Within r2SCAN, VMo2Co9 in P-3m1 is found to have a D$_{calc}$ of 9.741 g/cm^3, a ⟨d$_{NN}$⟩ of 2.478 Å, an a-axis lattice constant of 4.992 Å, a c-axis lattice parameter of 6.108 Å, an average distance from V to its 12 nearest neighbors of 2.484 Å and an average distance from Mo to its 12 nearest neighbors of 2.501 Å.
Within r2SCAN, Au$_{2}$CaSe$_{2}$ in P-3m1, No. 164 is found to have a D$_{calc}$ of 8.041 g/cm^3, a ⟨d$_{NN}$⟩ of 2.673 Å, an a-axis lattice constant of 4.416 Å, a c-axis lattice parameter of 7.237 Å and a mean Au-site bond distance (CN = 7) of 2.968 Å.
Within r2SCAN+rVV10, MnTaTe$_{4}$ in P2/m, No. 10 is found to have a D$_{calc}$ of 7.399 g/cm^3, a ⟨d$_{NN}$⟩ of 2.759 Å, an a-axis lattice constant of 6.502 Å, a unit-cell parameter b of 3.801 Å, a c-axis lattice parameter of 6.777 Å and an angle β between the conventional lattice vectors a and c of 90.53 deg.
trihafnium tetranitride in R-3m, No. 166 was studied in r2SCAN, where its D$_{calc}$ equals 11.70 g/cm^3, its ⟨d$_{NN}$⟩ equals 2.129 Å, its a-axis lattice constant equals 3.395 Å and its mean distance between the Hf site and its first-shell neighbors equals 2.162 Å. In the lab, Hf3N4 (cubic (c-Hf3N4), I-43d) shows a density of 13.06 g/cm³.
Within r2SCAN, ordered Hf$_{0.5}$Zr$_{1.5}$Zn in P4mm, No. 99 is found to have a D$_{calc}$ of 7.992 g/cm^3, a ⟨d$_{NN}$⟩ of 2.911 Å, an a-axis lattice constant of 3.272 Å, a c-axis lattice parameter of 11.32 Å and a mean Zn-site bond distance (CN = 12) of 3.034 Å.
Within r2SCAN, WHgZnO$_{4}$ in Cc, No. 9 is found to have a D$_{calc}$ of 8.196 g/cm^3, a ⟨d$_{NN}$⟩ of 1.933 Å, an a-axis lattice constant of 8.402 Å, a unit-cell parameter b of 11.22 Å, a c-axis lattice parameter of 4.861 Å and an angle β between the conventional lattice vectors a and c of 114.7 deg.
NaHI$_{2}$ in I4/mcm, No. 140 was studied in r2SCAN, where its D$_{calc}$ equals 3.861 g/cm^3, its ⟨d$_{NN}$⟩ equals 2.302 Å, its a-axis lattice constant equals 7.761 Å, its c-axis lattice parameter equals 7.933 Å and its mean Na-site bond distance (CN = 8) equals 3.488 Å.
TlNaS$_{2}$ in R3m, No. 160 was studied in r2SCAN, where its D$_{calc}$ equals 5.354 g/cm^3, its ⟨d$_{NN}$⟩ equals 2.775 Å, its a-axis lattice constant equals 3.889 Å, its c-axis lattice parameter equals 20.70 Å and its mean Tl-site bond distance (CN = 6) equals 2.725 Å.
Within r2SCAN, Bi$_{4}$Al$_{2}$Ga$_{3}$Sb in P1, No. 1 is found to have a D$_{calc}$ of 6.435 g/cm^3, a ⟨d$_{NN}$⟩ of 2.711 Å, an a-axis lattice constant of 6.317 Å, a unit-cell parameter b of 7.736 Å, a c-axis lattice parameter of 7.736 Å and an average distance from Sb to its 4 nearest neighbors of 2.676 Å.
Within r2SCAN, MoW2N3 in Cm is found to have a D$_{calc}$ of 13.77 g/cm^3, a ⟨d$_{NN}$⟩ of 2.155 Å, an a-axis lattice constant of 7.567 Å, a unit-cell parameter b of 2.858 Å, a c-axis lattice parameter of 5.735 Å and an angle β between the conventional lattice vectors a and c of 100.5 deg.
Rh$_{3}$InSrBaO$_{8}$ in R3m, No. 160 was studied in HSE06, where its D$_{calc}$ equals 6.306 g/cm^3, its ⟨d$_{NN}$⟩ equals 2.119 Å, its a-axis lattice constant equals 6.296 Å, its c-axis lattice parameter equals 17.87 Å, its average distance from Sr to its 4 nearest neighbors equals 2.419 Å and its average distance from Ba to its 4 nearest neighbors equals 2.606 Å.
Within PBEsol, Tl$_{2}$RbGd$_{3}$S$_{6}$ in C2/m, No. 12 is found to have a D$_{calc}$ of 6.164 g/cm^3, a ⟨d$_{NN}$⟩ of 2.858 Å, an a-axis lattice constant of 6.971 Å, a unit-cell parameter b of 12.07 Å, a c-axis lattice parameter of 7.772 Å and an angle β between the conventional lattice vectors a and c of 107.4 deg.
Within HSE06, Rb2ZrClI2Br3 in Fmm2 is found to have a D$_{calc}$ of 3.752 g/cm^3, a ⟨d$_{NN}$⟩ of 2.923 Å, an a-axis lattice constant of 11.17 Å, a unit-cell parameter b of 11.49 Å, a c-axis lattice parameter of 10.92 Å and an average Br nearest-neighbor distance of 2.619 Å.
Bi2CrAlO6 in R3 was studied in HSE06, where its D$_{calc}$ equals 8.545 g/cm^3, its ⟨d$_{NN}$⟩ equals 1.990 Å, its a-axis lattice constant equals 5.437 Å, its c-axis lattice parameter equals 13.51 Å and its mean Al-site bond distance (CN = 6) equals 1.925 Å.
AuCu4Sb in F-43m was studied in r2SCAN, where its D$_{calc}$ equals 11.04 g/cm^3, its ⟨d$_{NN}$⟩ equals 2.617 Å, its a-axis lattice constant equals 7.013 Å and its mean Sb-site bond distance (CN = 16) equals 2.940 Å.
Within r2SCAN, CsBrF2 in R-3m is found to have a D$_{calc}$ of 4.404 g/cm^3, a ⟨d$_{NN}$⟩ of 2.245 Å, an a-axis lattice constant of 5.699 Å, a c-axis lattice parameter of 10.08 Å and a mean distance between the F site and its first-shell neighbors of 1.969 Å.
Within r2SCAN, Sr2Hg2PAs in P-6m2 is found to have a D$_{calc}$ of 7.123 g/cm^3, a ⟨d$_{NN}$⟩ of 2.988 Å, an a-axis lattice constant of 4.828 Å, a c-axis lattice parameter of 7.878 Å and a mean Hg-site bond distance (CN = 3) of 2.788 Å.
Ga$_{2}$SeS$_{2}$ in Imm2, No. 44 was studied in r2SCAN, where its D$_{calc}$ equals 4.092 g/cm^3 and its ⟨d$_{NN}$⟩ equals 2.326 Å.
Within r2SCAN, Ca$_{4}$TeO$_{3}$ in Pm-3m, No. 221 is found to have a D$_{calc}$ of 3.528 g/cm^3, a ⟨d$_{NN}$⟩ of 2.704 Å, an a-axis lattice constant of 5.407 Å, an average distance from O to its 6 nearest neighbors of 2.704 Å and an average distance from Te to its 6 nearest neighbors of 2.704 Å.
ZnPSe in Pmn21 was studied in r2SCAN, where its D$_{calc}$ equals 4.983 g/cm^3, its ⟨d$_{NN}$⟩ equals 2.277 Å, its a-axis lattice constant equals 3.630 Å, its unit-cell parameter b equals 5.197 Å, its c-axis lattice parameter equals 6.193 Å and its mean Zn-site bond distance (CN = 6) equals 2.599 Å.
GeSi$_{2}$ in P2/m, No. 10 was studied in r2SCAN, where its D$_{calc}$ equals 3.405 g/cm^3, its ⟨d$_{NN}$⟩ equals 2.370 Å, its a-axis lattice constant equals 6.749 Å, its unit-cell parameter b equals 3.900 Å, its c-axis lattice parameter equals 9.545 Å and its angle β between the conventional lattice vectors a and c equals 90.00 deg.
HfZr3Zn2In2 in I4mm was studied in r2SCAN, where its D$_{calc}$ equals 8.451 g/cm^3, its ⟨d$_{NN}$⟩ equals 2.933 Å, its a-axis lattice constant equals 4.346 Å, its c-axis lattice parameter equals 16.91 Å, its average distance from Zr to its 12 nearest neighbors equals 3.049 Å and its average distance from Hf to its 12 nearest neighbors equals 3.043 Å.
Within HSE06, La$_{4}$N$_{2}$S$_{3}$ in C2/c, No. 15 is found to have a D$_{calc}$ of 5.312 g/cm^3, a ⟨d$_{NN}$⟩ of 2.549 Å, an a-axis lattice constant of 12.95 Å, a unit-cell parameter b of 10.08 Å, a c-axis lattice parameter of 6.513 Å and an angle β between the conventional lattice vectors a and c of 90.61 deg.
Within PBEsol, MoNb2TaC4 in Pmm2 is found to have a D$_{calc}$ of 9.837 g/cm^3, a ⟨d$_{NN}$⟩ of 2.199 Å, an a-axis lattice constant of 3.121 Å, a unit-cell parameter b of 4.424 Å, a c-axis lattice parameter of 6.245 Å and a mean Mo-site bond distance (CN = 6) of 2.202 Å.
Within r2SCAN, NbMg$_{2}$N$_{3}$ in C2/c, No. 15 is found to have a D$_{calc}$ of 4.144 g/cm^3, a ⟨d$_{NN}$⟩ of 2.007 Å, an a-axis lattice constant of 9.485 Å, a unit-cell parameter b of 6.153 Å, a c-axis lattice parameter of 5.700 Å and an angle β between the conventional lattice vectors a and c of 117.8 deg.
CaMg5Sb4 in P-3m1 was studied in r2SCAN, where its D$_{calc}$ equals 3.938 g/cm^3, its ⟨d$_{NN}$⟩ equals 2.906 Å, its a-axis lattice constant equals 4.615 Å, its c-axis lattice parameter equals 14.83 Å and its mean Sb-site bond distance (CN = 7) equals 3.002 Å.
GaNaH$_{2}$ in Cmcm, No. 63 was studied in r2SCAN, where its D$_{calc}$ equals 2.759 g/cm^3, its ⟨d$_{NN}$⟩ equals 1.823 Å, its a-axis lattice constant equals 4.832 Å, its unit-cell parameter b equals 10.90 Å, its c-axis lattice parameter equals 4.331 Å and its mean Na-site bond distance (CN = 6) equals 2.449 Å.
Hf$_{4}$O$_{2}$AsTe in P-6m2, No. 187 was studied in r2SCAN, where its D$_{calc}$ equals 11.95 g/cm^3, its ⟨d$_{NN}$⟩ equals 2.444 Å, its a-axis lattice constant equals 3.489 Å, its c-axis lattice parameter equals 12.50 Å and its mean O-site bond distance (CN = 6) equals 2.315 Å.
Within r2SCAN, MgHf3O4 in Pm-3m is found to have a D$_{calc}$ of 11.21 g/cm^3, a ⟨d$_{NN}$⟩ of 2.260 Å, an a-axis lattice constant of 4.521 Å and a mean O-site bond distance (CN = 6) of 2.260 Å.
Hf3Al5B in R32 was studied in r2SCAN, where its D$_{calc}$ equals 7.724 g/cm^3, its ⟨d$_{NN}$⟩ equals 2.473 Å, its a-axis lattice constant equals 7.221 Å, its c-axis lattice parameter equals 9.731 Å, its average distance from B to its 3 nearest neighbors equals 2.256 Å and its average distance from Al to its 3 nearest neighbors equals 2.444 Å.
BeBa$_{3}$N$_{2}$S in P4/mmm, No. 123 was studied in HSE06, where its D$_{calc}$ equals 4.709 g/cm^3, its ⟨d$_{NN}$⟩ equals 2.375 Å, its a-axis lattice constant equals 4.222 Å, its c-axis lattice parameter equals 9.516 Å and its mean S-site bond distance (CN = 6) equals 2.995 Å.
Within r2SCAN, Ir3Ru in Pm-3m is found to have a D$_{calc}$ of 20.07 g/cm^3, a ⟨d$_{NN}$⟩ of 2.706 Å, an a-axis lattice constant of 3.827 Å and a mean Ru-site bond distance (CN = 12) of 2.706 Å.